{"compound": "triclinic C36H29N3O8", "space_group": "P1", "method": "HSE", "computed least direct gap [eV]": 2.26, "computed band gap with spin-orbit coupling [eV]": 2.24}
{"compound": "monoclinic antimony selenide", "space_group": "P2_1/c", "method": "HSE", "computed least direct gap [eV]": 1.62, "computed band gap with spin-orbit coupling [eV]": 1.41, "computed least direct gap with spin-orbit coupling [eV]": 1.57, "experimental value": "Sb2Se3 (phase not stated): smallest direct gap = 1.17 eV (polycrystal, stoichiometric), band gap = 1.2 eV (direct, approximate value)"}
{"compound": "monoclinic tin(II) hydrogen phosphate", "space_group": "P2_1/c", "method": "HSE", "computed least direct gap [eV]": 4.45, "computed band gap with spin-orbit coupling [eV]": 4.42, "computed least direct gap with spin-orbit coupling [eV]": 4.42}
{"compound": "HfTcFeSb", "space_group": "F-43m", "method": "HSE", "computed least direct gap [eV]": 1.21, "computed band gap with spin-orbit coupling [eV]": 1.21, "computed least direct gap with spin-orbit coupling [eV]": 1.21}
{"compound": "triclinic C14H32MgN10O16", "space_group": "P-1", "method": "HSE", "computed least direct gap [eV]": 3.32, "computed band gap with spin-orbit coupling [eV]": 3.32}
{"compound": "hexagonal La3CuSnSe7", "space_group": "P6_3", "method": "HSE", "computed least direct gap [eV]": 2.23, "computed band gap with spin-orbit coupling [eV]": 2.06, "computed least direct gap with spin-orbit coupling [eV]": 2.13}
{"compound": "trigonal CsKGeF6", "space_group": "P312", "method": "HSE", "computed least direct gap [eV]": 8.19, "computed band gap with spin-orbit coupling [eV]": 8.19}
{"compound": "CdNi2F6", "space_group": "P42/mnm", "method": "HSE", "computed least direct gap [eV]": 5.34}
{"compound": "CaLa4Cu6S10", "space_group": "P-1", "method": "HSE", "computed least direct gap [eV]": 2.70, "computed band gap with spin-orbit coupling [eV]": 2.45}
{"compound": "orthorhombic RbSrCrF6", "space_group": "Imma", "method": "HSE", "computed least direct gap [eV]": 4.83}
{"compound": "RbYTe2O8", "space_group": "C2/c", "method": "HSE", "computed least direct gap [eV]": 3.91, "computed band gap with spin-orbit coupling [eV]": 3.90, "computed least direct gap with spin-orbit coupling [eV]": 3.91}
{"compound": "triclinic ZnInGaTeS3", "space_group": "P1", "method": "HSE", "computed least direct gap [eV]": 2.43, "computed band gap with spin-orbit coupling [eV]": 2.36, "computed least direct gap with spin-orbit coupling [eV]": 2.36}